We ran HSE06 hybrid DFT on the F_{O}–Y_{Hf} complex in zircon-type hafnium silicate (charge +1, spin 1/2, about Cs symmetry, nucleus: F with 1 Si at 1.66 Å, 1 Y at 2.30 Å and 1 Hf at 2.51 Å, part of the defect, 4.33 Å from the atom with the most spin) and found that its local spin population from Voronoi analysis is 0.000 electrons.
We ran transition-state theory on RPBE//r2SCAN+rVV10 on the reaction O-GaMe2* + N2O → O-GaMe(OMe)* + N2 (oxidant's insertion; following O-H* + GaMe3 → O-GaMe2* + CH4; the grafted Ga is bonded to one O and one OH of the surface) on OH-terminated α-cristobalite SiO₂(101) with 4.9 OH nm⁻² as single silanols (lateral cell size 1.63 nm²) (remark: not checked against measurements) and found that its decadic logarithm of the rate of passage over the barrier (s⁻¹ per empty site) starting from gas at 1 Torr and 100 °C is -26.3, its decadic logarithm of the rate of passage over the barrier (s⁻¹ per empty site) starting from gas at 1 Torr and 200 °C is -20.1, its decadic logarithm of the rate of passage over the barrier (s⁻¹ per empty site) starting from gas at 1 Torr and 300 °C is -16.0 and its decadic logarithm of the rate of passage over the barrier (s⁻¹ per empty site) starting from gas at 1 Torr and 400 °C is -13.1.
When an O atom (neighbours Ga at 1.85 Å (which has 5 O), In at 2.16 Å (6 O), In at 2.23 Å (6 O)) in amorphous 3:2:1 indium-gallium-zinc oxide (defect-free quenched configuration #3, spectral broadening 1 eV, measured ZnO peak used as the energy calibration standard) is calculated with LAK with a full core hole on r2SCAN geometries (remark: such values missed their lab check; a learned potential made the glass), the location of the 5th of 5 maxima in the O K-edge absorption cross-section is 545.4 eV.
We ran LAK on r2SCAN geometries on a Zn atom (bonded to 4 O; 3.55 Å from the defect) at interstitial H (charge -1; as a hydroxyl; nearest metals Zn at 2.3 Å, Zn at 2.4 Å, Zn at 2.4 Å, In at 2.7 Å and Zn at 2.8 Å) in non-crystalline In-Zn oxide of metal composition In:Zn = 1:3 (remark: such values missed their lab check; a learned potential made the glass; it may ionize in a larger cell; metals trap two of the electrons, and in HSE06 such forms are almost never as stable as charge +1; includes a lasting rearrangement of the glass) and found that its ⁶⁷Zn NQCC (C_Q) is -22.1 MHz.
We ran r2SCAN meta-GGA on an In atom (bonded to 5 O; 3.84 Å from the defect) at an O vacancy (charge +2; the missing O was bonded to 3 In; nearest metals In at 2.3 Å, In at 2.7 Å, In at 2.8 Å, Zn at 2.9 Å and Zn at 3.0 Å) in non-crystalline In-Zn oxide of metal composition In:Zn = 2:1 (remark: such values missed their lab check, which had only other elements; a learned potential made the glass; includes a lasting rearrangement of the glass) and found that its ¹¹⁵In NQCC (C_Q) is 340 MHz and its quadrupolar asymmetry parameter ηQ is 0.39.
When a C atom (bonded to 3 H and C) of intact adsorbed EtCOOH on clean anatase-TiO₂(101) slab (surface coverage 0.86 nm⁻²) is calculated with r2SCAN+rVV10, the r(C-H) is 1.09 Å, the interatomic distance between bonded C atoms is 1.53 Å and the height above the topmost non-hydrogen atom of the adsorbate-free surface is 2.4 Å.
We ran r2SCAN meta-GGA on the Hf_{La}–Y_{La} complex in A-type lanthanum oxide (most stable geometry for each charge state) (remark: its two charges lie on unlike sites or axes; not checked against measurements) and found that its trap level Et − Ev (+/0) is 4.09 eV, its pressure coefficient of ε(+1/0) − EV is 25 meV/GPa and its d[EC − ε(+1/0)]/dP is -23 meV/GPa.
When gaseous InEt2Cl (name: chlorodiethylindium) is calculated with G0W0@ωB97X-D3(BJ)//ωB97X-D3(BJ) (remark: not checked against measurements), the negative of the energy of occupied level 8 relative to vacuum, counted from the highest, degenerate levels grouped is 15.3 eV, the negative of the energy of occupied level 9 relative to vacuum, counted from the highest, degenerate levels grouped is 20.1 eV, the negative of the energy of occupied level 10 relative to vacuum, counted from the highest, degenerate levels grouped is 23.0 eV, the negative of the energy of occupied level 11 relative to vacuum, counted from the highest, degenerate levels grouped is 23.8 eV, the negative of the energy of occupied level 12 relative to vacuum, counted from the highest, degenerate levels grouped is 24.5 eV and the negative of the energy of occupied level 13 relative to vacuum, counted from the highest, degenerate levels grouped is 24.7 eV.
We ran r2SCAN meta-GGA on Li on Sc's site in cubic Sc2O3 (space group Ia-3) (on the 8a site with 6 O neighbours at a mean 2.12 Å) and found that its unpaired electron count at charge +2 is 0.0, its unpaired electron count at charge -1 is 1 and its unpaired electron count at charge -2 is 0.0.
When CH₃CH(CH₃)NC(CH₃)NC(CH₃)CH₃ surface species on a NiAl(100) slab with aluminum termination is calculated with rev-vdW-DF2, the ΔE_ZPE upon adsorption is 0.03 eV, the net adsorbate charge (Bader partitioning of the electron density) is -1.70 e, the ΔΦ (after minus before adsorption) at one adsorbate per 1.49 nm² is -0.73 eV and the highest harmonic wavenumber of the adsorbate is 3116 1/cm.
When interstitial Li in amorphous TeO₂ (q = +1, EF = Eg/2 above the VBM, average of the lowest-energy sites of all cells) is calculated with r2SCAN meta-GGA (remark: not checked against measurements; a learned potential made the glass), the E_sol (ref. bulk Li) is -2.86 eV and the E_sol vs. isolated Li atom is -4.43 eV.
We ran harmonic transition-state theory on optB88-vdW//rev-vdW-DF2 on the dissociation step *CH₂NH → *CH₂ + *NH on the (110) facet of RuAl terminated by both Al and Ru (remark: the same calculation in rev-vdW-DF2 missed its lab check on barriers) and found that its log10 k_fwd (s⁻¹) at 200 °C is 2.1, its log10 k_fwd (s⁻¹) at 300 °C is 4.1, its log10 k_fwd (s⁻¹) at 400 °C is 5.5, its base-10 logarithm of the per-site reverse rate constant in s⁻¹ at 300 °C and unit coverages is -0.8 and its common logarithm of the reaction probability per molecule striking the surface from the gas at 300 °C is 0.0.
We ran PBEsol on HSE06 geometries on an Ir_{Si} center in β-silicon nitride (charge -2, spin 1/2, about C1 symmetry, nucleus: Si with 4 N at 1.63 to 1.77 Å, 3.04 Å from the atom with the most spin) (remark: the ground state is unsure) and found that its local spin population from Voronoi analysis is 0.004 electrons.
When an In atom (with a share of the trapped electrons; neighbours O at 2.20, 2.22, 2.27, 2.30 and 2.44 Å; nearest metal Ga at 2.93 Å; 2.07 Å from the defect) at an O vacancy (charge 0; the missing O was bonded to 1 In and 2 Ga; nearest metals Ga at 1.5 Å, In at 2.1 Å, Ga at 2.1 Å, In at 3.0 Å and In at 3.5 Å) in amorphous In-Ga oxide (In:Ga = 2:1) is calculated with r2SCAN meta-GGA (remark: not checked against measurements; a learned potential made the glass; with the core hole its sign may differ), the In 1s XPS binding energy shift (initial-state approximation) referenced to the mean of all In sites in the defect-free film is 0.68 eV and the initial-state ΔBE(In 1s) vs. the same atom without the defect is 0.24 eV.
When a Ga atom (with a share of the trapped electrons; neighbours O at 1.87, 1.90 and 1.93 Å; nearest metal Ga at 2.46 Å; 3.48 Å from the defect) at an O vacancy holding one H (charge -1; as H on metal; the missing O was bonded to 2 Ga and 1 Zn; nearest metals Ga at 1.6 Å, Zn at 1.8 Å, Ga at 3.1 Å, Zn at 3.4 Å and Ga at 3.5 Å) in non-crystalline Ga-Zn oxide of metal composition Ga:Zn = 2:1 is calculated with HSE06 on r2SCAN geometries (remark: such values missed their lab check; a learned potential made the glass; metals trap two of the electrons), the ⁷¹Ga quadrupolar coupling constant C_Q is -25.7 MHz and the quadrupolar asymmetry parameter ηQ is 0.74.
We ran B3LYP-D4/C-PCM on the second transition state of Si-O bond breaking during aqueous etching of SiO₂ with H₃PO₄ (modeled by the Si(OSiH₃)(OH)₂-OSiH₃ cluster) (no further explicit waters, etchant at 1 mol/L, associative path; at this point: Si-O breaks) and found that its r(Si–O_leaving) is 2.227 Å and its absolute value of the imaginary frequency is 74 1/cm.
We ran transition-state theory with Eckart tunneling on ωB97M-V//ωB97X-D3(BJ) on the protonolysis reaction MoF₆ + CH₃C(O)OH → Mo(CH₃C(O)O)F₅ + HF in the gas phase (remark: this method missed its lab check on rates) and found that its log10 of the per-collision reaction probability at 100 °C in the high-pressure limit is -10.1, its log10 of the per-collision reaction probability at 200 °C in the high-pressure limit is -9.0, its log10 of the per-collision reaction probability at 300 °C in the high-pressure limit is -8.3 and its log10 of the per-collision reaction probability at 400 °C in the high-pressure limit is -7.8.
We ran r2SCAN-D4/SMD//B3LYP-D4 on the breaking of the Zr-O bond in a cluster model of ZrO₂, Zr(OH)₂F-OZr(OH)₃, on reaction with HF in the aqueous phase (1 M etchant, 3 more waters treated explicitly, bond from the metal to the incoming group forms first) (remark: this method missed its lab check; includes the metal's uptake of water; the metal may hold too few waters; forms with a further bridge, which can be much lower, were left out) and found that its G_rel of the 1st TS (forming Zr–F bond, 25 °C, zero at separated reactants) is -57.2 kJ/mol, its free-energy difference at 25 °C (first intermediate, with the bond intact and a non-water entering group attached to the metal, minus separated reactants) is -121.8 kJ/mol, its free energy of the second transition state (2 hydrogen transfers) with respect to the isolated reactants at 25 °C is -77.3 kJ/mol, its second-intermediate free energy referenced to the free reactants (bond not yet broken, entering group other than water bonded to the metal, 25 °C) is -122.4 kJ/mol and its ΔG(TS3, Zr–O cleavage) vs. separated reactants at 25 °C is -78.6 kJ/mol.
When an ordered monolayer of the alkyne C14H26 (R-C≡CH → RCC* + ½ H2, R = dodecyl) on clean Rh(111) single-crystal surface (packing density 5.36 molecules/nm², 1 per supercell) is calculated with rev-vdW-DF2 (remark: this kind of calculation missed its lab check; such changes were mostly too negative), the ΔΦ is -1.53 eV.
When diffusion of the pair of substitutional Mg and a vacancy on Al sites in bulk θ-CuAl2 is calculated with GGA-PBEsol (remark: not checked against measurements), the migration barrier Em is 0.98 eV.
We ran transition-state theory on HSE06-D3(BJ)//r2SCAN+rVV10 with a ωB97M-V cluster correction on the etch step (*Ge)SiH3 + HF(g) + H2O(g) → *GeH + H2O(g) + SiH3F(g) (HF breaking the last Si-Ge back bond, with H2O as the proton's relay) on Ge(111), with one H on each top Ge atom (1.25 nm² cell) (remark: r2SCAN+rVV10 missed its lab check on barriers) and found that its log10 of the rate constant in s⁻¹ for reaction from the adsorbed state at 25 °C is -8.2, its log10 of the rate constant in s⁻¹ for reaction from the adsorbed state at 250 °C is -0.5 and its log10 of the rate constant in s⁻¹ for reaction from the adsorbed state at 600 °C is 3.5.
When an H atom (neighbours Ga at 1.65 Å (which has 3 O), In at 1.89 Å (4 O); nearest O at 2.80 and 2.82 Å) at an O vacancy holding one H (charge +1; as H on metal; the missing O was bonded to 1 In and 2 Ga; nearest metals Ga at 1.6 Å, In at 2.2 Å, Ga at 2.8 Å, In at 3.4 Å and Ga at 3.6 Å) in non-crystalline In-Ga oxide of metal composition In:Ga = 1:1 is calculated with LAK on r2SCAN geometries (remark: such values missed their lab check, which had only other elements; a learned potential made the glass; includes a lasting rearrangement of the glass), the ²H quadrupolar coupling constant (C_Q) is 0.094 MHz and the quadrupolar asymmetry parameter ηQ is 0.10.
We ran r2SCAN+rVV10 on a Hf₀.₅Zr₀.₅O₂(100) thin-film capacitor (tetragonal P42/nmc phase, Ir(110) electrodes, short-circuited) (8 cation planes thick, ordered alloy, clamped to the polar phase's lattice, pseudocubic indices, fourfold axis in the plane along the polar phase's long axis, fcc Ir strained to fit the film, abrupt single-domain model, at the narrower of its two interfaces) (remark: not checked against measurements; the film reconstructed here) and found that its areal density of Hf(film)–Ir(electrode) contacts is 7.6 per nm², its d_min(Hf_film–Ir_electrode) is 2.88 Å and its mean separation of film Hf and electrode Ir atoms in contact across the interface is 3.20 Å.
When a bilayer of GaSe-type GaInS2 (S-Ga-In-S from the bottom) on SnS2 in AbC BaaB stacking (site letters run upward, cations lowercase and anions uppercase, layers constrained to equal in-plane lattice constants) is calculated with HSE06-D3(BJ) on r2SCAN+rVV10 geometries (remark: not checked against measurements), the out-of-plane potential difference (top minus bottom, in vacuum) is -456.3 mV.
We ran ωB97X-D3(BJ) on the complex of Pt(CH₃)F₅ with In(CH₃)₂F formed when PtF₆ and In(CH₃)₃ exchange ligands in the gas phase (triplet state) and found that its ΔS(298 K, 1 bar) relative to separated reactants is -113.6 J/(mol K), its F-In distance (shortest additional bond between the two reactants) is 2.00 Å, its F-In Mayer bond order (shortest additional bond between the two reactants) is 0.70, its F-In distance (longest additional bond between the two reactants) is 2.13 Å, its F-In Mayer bond order (longest additional bond between the two reactants) is 0.42 and its sum of Hirshfeld atomic charges Σq over the fragment from reactant 1 is -1.08 e.
When the aqueous conversion of [Hg(C2HO4)(H2O)5]⁺ (octahedral, singlet, ligand bound by 1 carboxyl O, protonated at carboxyl O) to [Hg(C2HO4)(H2O)3]⁺ (square pyramidal, singlet, ligand bound by 2 carboxyl O, protonated at carboxyl O) (balanced by liquid water; ligand, in any protonation state: oxalate) is calculated with ωB97M-V/SMD//B3LYP-D4 with 12 explicit outer waters and a learned potential's vibrations (remark: not checked against measurements; unsure by about 10 kJ/mol), the change in standard Gibbs free energy at 25 °C is 2.0 kJ/mol.
We ran HSE06 (partly with r2SCAN force constants) + T-matrix and Boltzmann transport on Ca on C's site in 4H-SiC (space group P63mc) (4H polytype, hexagonal (h) C site, charge +2, Ca relaxed off the site, no free-carrier scattering, 1e20 defects/cm³) (remark: the same calculation in r2SCAN missed its lab check on dopants that give free carriers; the defect's scattering is probably a little low; rough, as its electronic state depends on the k-points) and found that its average phonon-defect scattering rate at 2 THz due to force-constant changes only is 0.92 ns⁻¹, its average phonon-defect scattering rate at 3 THz due to force-constant changes only is 8.1 ns⁻¹, its average phonon-defect scattering rate at 4 THz due to force-constant changes only is 97 ns⁻¹, its average phonon-defect scattering rate at 6 THz due to force-constant changes only is 180 ns⁻¹, its average phonon-defect scattering rate at 8 THz due to force-constant changes only is 180 ns⁻¹ and its average phonon-defect scattering rate at 12 THz due to force-constant changes only is 170 ns⁻¹.
When hydrogen interstitial (H_i) in amorphous In-Hf oxide with In:Hf = 5:1 (EF at CBM, ½H₂ as reference state, 155-atom structure no. 4) is calculated with DD-PBE0 (remark: a learned potential made the glass; the activation energy is too high, to judge by measurements on In-Ga-Zn oxides), the formation energy of the most stable site plus percolation barrier for migration, charge +1 is 0.48 eV.
When Mo(CO)₂* → Mo(CO)* + CO* on the Mo/Si-terminated tetragonal MoSi₂(110) surface is calculated with r2SCAN+rVV10//rev-vdW-DF2 (remark: this method puts whole depositions too far uphill), the reaction energy for separately adsorbed reactants and products is 0.55 eV.
When Al on Zn's site next to N on Se's site in zinc-blende ZnSe (space group F-43m) (charge 0) is calculated with r2SCAN meta-GGA, the q_Bader(Zn) averaged over 3 atoms 2.5 Å from the defect center is 0.92 e, the q_Bader(Se) averaged over 3 atoms 3.0 Å from the defect center is -1.04 e, the q_Bader(Se) averaged over 6 atoms 4.1 Å from the defect center is -0.82 e, the q_Bader(Se) averaged over 2 atoms 4.8 Å from the defect center is -0.82 e and the q_Bader(Zn) averaged over 2 atoms 5.1 Å from the defect center is 0.82 e.
We ran ωB97M-V//ωB97X-D3(BJ) on the gas-phase protolysis Ta(CH3O)4(OH) + H2O → Ta(CH3O)3(OH)2 + CH3OH (remark: this method missed its lab check on transition metals' reaction enthalpies) and found that its reaction enthalpy ΔHr (298 K) is 9.9 kJ/mol, its reaction Gibbs energy ΔrG at 100 °C and 1 bar is 1.5 kJ/mol, its reaction Gibbs energy ΔrG at 200 °C and 1 bar is -1.2 kJ/mol, its reaction Gibbs energy ΔrG at 300 °C and 1 bar is -4.0 kJ/mol and its reaction Gibbs energy ΔrG at 400 °C and 1 bar is -6.9 kJ/mol.
When interstitial oxygen in amorphous indium gallium zinc oxide (In:Ga:Zn = 4:2:3) (at a site where it rests at charge 0 as a peroxide ion, with O bonded to In at 2.14 Å, In at 2.25 Å, In at 2.34 Å, and O bonded to In at 2.15 Å) is calculated with HISS (remark: a learned potential made the glass; not checked against measurements, and a related check on crystals missed; a single hole may be bound too weakly; one site in one model; includes a lasting rearrangement of the glass), the trap depth Ec − Et (-/2-) is 1.48 eV and the trap level Et − Ev (-/2-) is 1.66 eV.